First-principles data

According to r2SCAN, trigonal ordered ZnS0.625Se0.375 (P3m1, No. 156) (-2% biaxial strain in the (0001) plane) has a harmonic average of the effective mass of holes over crystal directions of 0.444 m_0, an energy relative to the unstrained structure of 8.466 meV per atom and an average in-plane stress (σ_xx + σ_yy)/2 (tensile > 0) of -3.234 GPa.
According to PBEsol, hexagonal ordered Si0.5Sn0.5 (P6_3mc, No. 186) (at 8 GPa) has a ΔV/V_0 of -9.712 %.